First-principles data

CdNa2Rb2P2 [R-3m] | r2SCAN+rVV10 | Rb 4p electron count per atom (filled states): 6.0 | occupied Rb 4p band centre relative to the VBM: -11.61 eV | Cd 4d electron count per atom (filled states): 9.9 | occupied Cd 4d band centre relative to the VBM: -8.39 eV | P 3p electron count per atom (filled states): 4.7 | occupied P 3p band centre relative to the VBM: -0.91 eV
In2Sr4Ba [R-3m] | r2SCAN | Ba 5p electron count per atom (filled states): 6.0 | centroid of the occupied Ba 5p PDOS (E_F = 0): -14.57 eV | In 5s electron count per atom (filled states): 1.6 | centroid of the occupied In 5s PDOS (E_F = 0): -4.89 eV | In 5p electron count per atom (filled states): 3.9 | centroid of the occupied In 5p PDOS (E_F = 0): -0.79 eV